At the transition-state theory on optB88-vdW//r2SCAN+rVV10 level, the reaction O-H* + RuO4 → O-RuO3(OH)* on hydroxylated monoclinic HfO2(-111), with 2.3 terminal OH and 2.3 bridging OH per nm² (1.31 nm² cell, gas at 10 Pa) (remark: r2SCAN+rVV10 missed its lab check on sticking probabilities; a lower path may exist; other bonds change too; the adsorbed and transition states count from slightly different forms of the surface; the product can fall back, so it assumes a further step that takes 1 s; the reference surface relaxed to a lower form; the surface rearranged as it relaxed) shows a log10 of the net rate per site in s⁻¹, ignoring competing reactions (150 °C) of -5.2, a log10 of the net rate per site in s⁻¹, ignoring competing reactions (250 °C) of -6.6, a log10 of the net rate per site in s⁻¹, ignoring competing reactions (350 °C) of -7.7 and a log10 of the net rate per site in s⁻¹, ignoring competing reactions (450 °C) of -8.5. According to transition-state theory on rev-vdW-DF2//r2SCAN+rVV10, bis(ethylcyclopentadienyl)ruthenium adsorbed on a full inhibitor layer of 1,2-ethanedithiol (bound by ethanedithiol + NH2* → C2H5S2* + NH3; 3.4 per nm²), less one molecule per cell, on amorphous Si<sub>3</sub>N<sub>4</sub> surface with 4.3 NH<sub>2</sub> nm⁻² and 4.3 NH nm⁻² (1.16 nm² supercell) (remark: not checked against measurements; one patch of a glass that a learned potential made; the reference layer relaxed to a lower form; the slab has a lower form; with estimated vibrations) has a Arrhenius activation energy of molecular desorption (250 °C) of 0.67 eV, a log10 of the rate constant of molecular desorption in s⁻¹ (150 °C) of 10.2, a log10 of the rate constant of molecular desorption in s⁻¹ (250 °C) of 11.8 and a log10 of the rate constant of molecular desorption in s⁻¹ (350 °C) of 12.8. At the transition-state theory on optB88-vdW//r2SCAN+rVV10 level, the reaction Mo(CO)6 → Mo(CO)5* + CO* at a full inhibitor layer of methanethiol (bound by MeSH → CH3S* + ½ H2; 6.2 per nm²) on pristine TiN(100) (at a gas pressure of 10 Pa, in a 1.78 nm² simulation cell) (remark: not checked against measurements; from a constrained structure, not a true saddle; the final products' energy is unknown; with estimated vibrations) shows a log10 of the net rate per site in s⁻¹, ignoring competing reactions (150 °C) of -36.6, a log10 of the net rate per site in s⁻¹, ignoring competing reactions (250 °C) of -30.0 and a log10 of the net rate per site in s⁻¹, ignoring competing reactions (350 °C) of -25.5. At the transition-state theory on r2SCAN+rVV10 level, (1-ethyl-1,4-cyclohexadiene)(ethylbenzene)ruthenium adsorbed on a-SiO<sub>2</sub> surface terminated by 4.1 Si-CH<sub>3</sub> nm⁻² (at a gas pressure of 10 Pa, in a 1.45 nm² simulation cell) (remark: not checked against measurements; one patch of a glass that a learned potential made; the slab may have a lower form) shows a log10 of the equilibrium fractional coverage by the intact molecule, ignoring reactions (250 °C) of -8.3. At the optB88-vdW//r2SCAN+rVV10 level, the reaction Ru(EtCp)2 → C14H17Ru* + H* (by C-H scission, on the surface's metal atoms; Ru(EtCp)2 = bis(ethylcyclopentadienyl)ruthenium) at a full inhibitor layer of (dimethylamino)trimethylsilane (bound by SiMe3(NMe2) → SiC5H14N* + ½ H2; 2.0 per nm²), less one molecule per cell, on bare tetragonal W<sub>2</sub>N(001), β-Mo<sub>2</sub>N-type (1.46 nm² supercell) (remark: not checked against measurements; its electronic state is in doubt; the slab has a lower form) shows a reaction energy (from the separated reactants to the adsorbed products) of -1.69 eV. According to optB88-vdW//r2SCAN+rVV10, the reaction Ru(dmbd)(CO)2* + H2 → RuH(CO)2(dmbd·H)* on hydroxylated monoclinic ZrO2(-111), with 4.5 bridging OH per nm², carrying the product of Ru(dmbd)(CO)3 → Ru(dmbd)(CO)2* + CO (1.33 nm² cell) (remark: not checked against measurements; an unconfirmed saddle) has an activation barrier (from the adsorbed state) of 1.40 eV and a transition-state energy (relative to the separated reactants) of 1.20 eV. At the transition-state theory on rev-vdW-DF2//r2SCAN+rVV10 level, the reaction Ru(tmm)(CO)3 → Ru(tmm)(CO)2* + CO* (Ru(tmm)(CO)3 = tricarbonyl(trimethylenemethane)ruthenium) at a full inhibitor layer of benzoic acid (bound by PhCOOH → C7H5O2* + ½ H2; 1.9 per nm²) on clean (0001) surface of ruthenium (at a gas pressure of 10 Pa, in a 1.57 nm² simulation cell) (remark: not checked against measurements; from a constrained structure, not a true saddle; the inhibitors move aside, over an unknown barrier; the top is only an upper limit; the top may be a constrained point on the way into the layer; with estimated vibrations) shows a log10 of the rate constant of the reaction from the adsorbed state in s⁻¹ (250 °C) of -5.1, a log10 of the reverse rate constant in s⁻¹ (250 °C) of -6.3 and a log10 of the reaction probability per collision (250 °C) of -18.6. At the transition-state theory on r2SCAN+rVV10 level, the reaction Mo(NtBu)2(NMe2)2 → Mo(NtBu)2(NMe2)* + NMe2* (Mo(NtBu)2(NMe2)2 = bis(tert-butylimido)bis(dimethylamido)molybdenum) on Ru(0001) surface covered by disordered RuO<sub>2</sub> with 3.8 OH/nm² (Ru native-oxide model) (at a gas pressure of 10 Pa, in a 1.57 nm² simulation cell) (remark: this method missed its lab check on sticking probabilities; a structure isn't fully relaxed; includes a change of the surface's moments; one patch of a glass that a learned potential made; the product can fall back, so it assumes a further step that takes 1 s; with estimated vibrations) shows a log10 of the net rate per site in s⁻¹, ignoring competing reactions (150 °C) of -8.6, a log10 of the net rate per site in s⁻¹, ignoring competing reactions (250 °C) of -4.6, a log10 of the net rate per site in s⁻¹, ignoring competing reactions (350 °C) of -3.0 and a log10 of the net rate per site in s⁻¹, ignoring competing reactions (450 °C) of -2.6. According to r2SCAN+rVV10, the reaction CoCp(CO)2 → C7H4CoO2* + H* (by C-H scission; CoCp(CO)2 = dicarbonyl(cyclopentadienyl)cobalt) on clean (110) surface of molybdenum (1.12 nm² supercell) (remark: this method missed its lab check on barriers; a structure isn't fully relaxed; the adsorbed molecule has a nearly broken bond) has an activation barrier (from the adsorbed state) of 0.77 eV. According to transition-state theory on rev-vdW-DF2//r2SCAN+rVV10, bis(ethylcyclopentadienyl)ruthenium adsorbed on a full inhibitor layer of aniline (bound by aniline + OH* → C6H6N* + H2O; 4.9 per nm²) on hydroxylated wurtzite ZnO(0001), with 5.6 bridging OH per nm² (1.44 nm² cell, gas at 10 Pa) (remark: not checked against measurements; the polar slab has an unscreened field; with estimated vibrations) has a log10 of the equilibrium fractional coverage by the intact molecule, ignoring reactions (250 °C) of -8.6. According to r2SCAN+rVV10, tetrakis(dimethylamido)hafnium adsorbed on a full inhibitor layer of butylphosphonic acid (bound by BuPO3H2 → PC4H10O3* + H*; 2.8 per nm²), less one molecule per cell, on wurtzite CoO(0001) with 5.7 bridging OH per nm² (a model of native cobalt oxide) (1.40 nm² supercell) (remark: not checked against measurements; includes a rearrangement of the surface) has a molecular adsorption energy (negative if bound) of -1.15 eV. According to transition-state theory on r2SCAN+rVV10, (cyclopentadienyl)tris(dimethylamido)hafnium adsorbed on rutile SnO<sub>2</sub>(110) with 4.7 nm⁻² terminal OH and 4.7 nm⁻² bridging OH (1.29 nm² supercell) (remark: not checked against measurements; an electron probably moves on adsorption; sensitive to the slab's thickness) has a Arrhenius activation energy of molecular desorption (250 °C) of 0.84 eV, a log10 of the prefactor of molecular desorption in s⁻¹ (250 °C) of 19.0, a log10 of the rate constant of molecular desorption in s⁻¹ (150 °C) of 8.9, a log10 of the rate constant of molecular desorption in s⁻¹ (250 °C) of 10.9, a log10 of the rate constant of molecular desorption in s⁻¹ (350 °C) of 12.2 and a log10 of the rate constant of molecular desorption in s⁻¹ (450 °C) of 13.1. According to transition-state theory on rev-vdW-DF2//r2SCAN+rVV10, the reaction O-H* + MoOCl4 → O-MoOCl3* + HCl on Si<sub>0.5</sub>Ge<sub>0.5</sub>(100) whose mixed Si-Ge dimers bear OH on Si and H on Ge, on alternating sides of the row (at a gas pressure of 10 Pa, in a 1.22 nm² simulation cell) (remark: this method missed its lab check on sticking probabilities; one random arrangement of the alloy) has a log10 of the reverse rate constant in s⁻¹ (250 °C) of 10.5 and a log10 of the reaction probability per collision (250 °C) of 0.0. According to transition-state theory on optB88-vdW//r2SCAN+rVV10, MoCl5 adsorbed on a full inhibitor layer of (dimethylamino)trimethylsilane (bound by SiMe3(NMe2) → SiC5H14N* + ½ H2; 1.9 per nm²) on clean (111) surface of iridium (at a gas pressure of 10 Pa, in a 1.59 nm² simulation cell) (remark: not checked against measurements; it binds more strongly between the inhibitors; the adsorbed precursor is ionized, so this holds only at about one per cell; with estimated vibrations) has a log10 of the equilibrium fractional coverage by the intact molecule, ignoring reactions (400 °C) of -1.8. According to transition-state theory on rev-vdW-DF2//r2SCAN+rVV10, the reaction Si-H* + Mo(PhEt)2 → Si-Mo(PhEt)(PhEt·H)* (Mo(PhEt)2 = bis(ethylbenzene)molybdenum) on H-terminated 4H-SiC(0001) (one H per surface Si atom) (at a gas pressure of 10 Pa, in a 0.98 nm² simulation cell) (remark: this method missed its lab check on sticking probabilities; a higher saddle may lie on the way; a lower path may exist; a structure isn't fully relaxed; crowded by its periodic images; on the hexagonally stacked one of this polytype's two terraces; other bonds change too; the product can fall back, so it assumes a further step that takes 1 s; with estimated vibrations) has a log10 of the net rate per site in s⁻¹, ignoring competing reactions (150 °C) of -41.5, a log10 of the net rate per site in s⁻¹, ignoring competing reactions (250 °C) of -36.2, a log10 of the net rate per site in s⁻¹, ignoring competing reactions (350 °C) of -32.6 and a log10 of the net rate per site in s⁻¹, ignoring competing reactions (450 °C) of -30.0. According to HSE06-D3(BJ)//r2SCAN+rVV10, the reaction Mo(C6H6)* + H2 → MoH(C6H6·H)* on amorphous TiO2 with 4.1 OH per nm², carrying the product of Mo(C6H6)2 → Mo(C6H6)* + C6H6 (1.46 nm² cell) (remark: not checked against measurements; a lower path may exist; its electronic state is in doubt; one patch of a glass that a learned potential made; the precursor's own reaction is doubtful; the reference surface relaxed to a lower form) has a transition-state energy (relative to the separated reactants) of 0.24 eV. At the transition-state theory on optB88-vdW//r2SCAN+rVV10 level, the reaction Ru(tmm)(CO)3 → Ru(tmm)(CO)2* + CO* (Ru(tmm)(CO)3 = tricarbonyl(trimethylenemethane)ruthenium) at a full inhibitor layer of 1,2,4-triazole (bound by triazole → C2H2N3* + ½ H2; 5.4 per nm²), less one molecule per cell, on bare Cu(111) (1.48 nm² cell, gas at 10 Pa) (remark: not checked against measurements; a spectator ligand has slipped on or left its metal; from a constrained structure, not a true saddle; the inhibitors move aside, over an unknown barrier; with estimated vibrations) shows a log10 of the rate constant of the reaction from the adsorbed state in s⁻¹ (250 °C) of -4.7. According to transition-state theory on r2SCAN+rVV10, H2 adsorbed on Cu2O(100) with 5.6 bridging OH per nm² (a model of copper's native oxide), carrying the product of O-H* + WCl5 → O-WCl4* + HCl (1.43 nm² cell, gas at 10 Pa) (remark: not checked against measurements) has a log10 of the equilibrium fractional coverage by the intact molecule, ignoring reactions (250 °C) of -9.3. At the optB88-vdW//r2SCAN+rVV10 level, the reaction Mo(cht)(CO)3 → Mo(cht)(CO)2* + CO* (Mo(cht)(CO)3 = tricarbonyl(cycloheptatriene)molybdenum) at a full inhibitor layer of pyridine (bound by pyridine → C5H4N* + ½ H2; 4.7 per nm²) on clean (110) surface of tungsten (1.48 nm² supercell) (remark: not checked against measurements; the inhibitors move aside, over an unknown barrier) shows a reaction energy (from the separated reactants to the adsorbed products) of 0.17 eV. According to transition-state theory on r2SCAN+rVV10, H2 adsorbed on amorphous WO3 with 4.1 OH per nm² (a model of tungsten's native oxide), carrying the product of O-H* + Mo(MeCp)(CO)2(NO) → O-Mo(CO)2(NO)* + MeCpH (1.46 nm² supercell) (remark: not checked against measurements; includes a rearrangement of the surface; one patch of a glass that a learned potential made; the precursor's own reaction is doubtful) has a log10 of the rate constant of molecular desorption in s⁻¹ (150 °C) of 12.8. At the HSE06-D3(BJ)//r2SCAN+rVV10 level, the reaction RuCp2 → Ru(C5H5)* + C5H5* (RuCp2 = bis(cyclopentadienyl)ruthenium) on bare amorphous Al<sub>2</sub>O<sub>3</sub> surface (1.11 nm² supercell) (remark: not checked against measurements; one patch of a glass that a learned potential made) shows a reaction energy (from the separated reactants to the adsorbed products) of 0.19 eV. At the transition-state theory on optB88-vdW//r2SCAN+rVV10 (no better than guessing on published processes) level, the initial uptake of bis(2,4-dimethylpentadienyl)ruthenium with no inhibitor on pristine Ru(0001) compared to a-Al<sub>2</sub>O<sub>3</sub> with a surface OH density of 7.2 per nm² (10 Pa precursor partial pressure) (remark: r2SCAN+rVV10 missed its lab check on sticking probabilities; first steps on ideal surfaces, not a film's selectivity; one patch of a glass that a learned potential made; the slab has a lower form; this approach missed its lab check on selectivity; uptake on Al2O3 may be too low; uptake on Ru(0001) may be too high) shows a log10 of the uptake rate on Ru(0001) over that on Al2O3 (250 °C) of 5.8 and a log10 of the uptake rate on Ru(0001) over that on Al2O3 (350 °C) of 5.8. At the transition-state theory on optB88-vdW//r2SCAN+rVV10 level, the reaction MoOCl(μ-O)* + H2 → MoHCl(OH)(μ-O)* on Si(100)-(2×1), with one H on each dimer atom, carrying the product of Si-H* + MoO2Cl2 → Si-MoO2Cl* + HCl (with one of its O inserted into a bond of the surface) (at a gas pressure of 10 Pa, in a 1.18 nm² simulation cell) (remark: not checked against measurements; a barrierless path may exist; a spin crossing wasn't calculated; its electronic state is in doubt; the path was followed in a higher electronic state; the precursor's own reaction is doubtful) shows a Arrhenius activation energy of the reaction from the adsorbed state (250 °C) of 1.18 eV and a log10 of the rate constant of the reaction from the adsorbed state in s⁻¹ (250 °C) of 1.8. At the transition-state theory on HSE06-D3(BJ)//r2SCAN+rVV10 level, the reaction MoOF3* + H2 → MoHOF2* + HF on a-Ta<sub>2</sub>O<sub>5</sub> (4.7 OH/nm²) bearing O-MoOF<sub>3</sub>* from O-H* + MoOF<sub>4</sub> → O-MoOF<sub>3</sub>* + HF (at a gas pressure of 10 Pa, in a 1.27 nm² simulation cell) (remark: not checked against measurements; an unconfirmed saddle; one patch of a glass that a learned potential made; the precursor's own reaction is doubtful; the slab has a lower form; with estimated vibrations) shows a Arrhenius activation energy of the reaction from the adsorbed state (250 °C) of 1.27 eV, a log10 of the rate constant of the reaction from the adsorbed state in s⁻¹ (250 °C) of -1.1 and a log10 of the reaction probability per collision (250 °C) of -13.6. At the r2SCAN+rVV10 level, the reaction C5H14NSi* → CH2* + C4H12NSi* at a full inhibitor layer of (dimethylamino)trimethylsilane (bound by SiMe3(NMe2) → SiC5H14N* + ½ H2; 1.8 per nm²) on clean (111) surface of platinum (1.67 nm² supercell) (remark: this method missed its lab check on layers' densities and losses) shows an activation barrier of 0.72 eV. At the r2SCAN+rVV10 level, the reaction Ru(dmbd)(CO)3 → RuC9H10O3* (in which its C bonds to the surface's N; Ru(dmbd)(CO)3 = tricarbonyl(2,3-dimethylbutadiene)ruthenium) on bare cubic TaN(100), distorted (1.54 nm² cell) (remark: this method missed its lab check on barriers; a structure isn't fully relaxed; includes a rearrangement of the surface; its electronic state is in doubt; the adsorbed molecule has a nearly broken bond; the ideal slab's distortion is peculiar to this cell) shows an activation barrier (from the adsorbed state) of 1.61 eV. At the rev-vdW-DF2//r2SCAN+rVV10 level, the reaction O-H* + MoCl5 → O-MoCl4* + HCl at a full inhibitor layer of butylphosphonic acid (bound by BuPO3H2 + OH* → PC4H10O3* + H2O; 3.4 per nm²), less one molecule per cell, on amorphous MoO3 with 4.1 OH per nm² (a model of molybdenum's native oxide) (1.46 nm² cell) (remark: not checked against measurements; includes a rearrangement of the surface; one patch of a glass that a learned potential made; the reference layer relaxed to a lower form) shows a reaction energy (from the separated reactants to the separated products) of -0.01 eV. At the transition-state theory on optB88-vdW//r2SCAN+rVV10 level, the reaction Hf(NEtMe)4 → C12H31HfN4* + H* (by C-H scission; Hf(NEtMe)4 = tetrakis(ethylmethylamido)hafnium) on bare WC(0001), ending in W (0.88 nm² cell, gas at 10 Pa) (remark: r2SCAN+rVV10 missed its lab check on sticking probabilities; a lower, reacted state exists; crowded by its periodic images) shows a Arrhenius activation energy of the reaction from the adsorbed state (250 °C) of 0.36 eV, a log10 of the rate constant of the reaction from the adsorbed state in s⁻¹ (250 °C) of 8.9, a log10 of the reverse rate constant in s⁻¹ (250 °C) of 3.3 and a log10 of the reaction probability per collision (250 °C) of 0.0.